TaNb3As4P4 [Cm] by PBEsol => average distance between Nb and its 11 nearest neighbours 2.791 Å, average distance between Ta and its 11 nearest neighbours 2.782 Å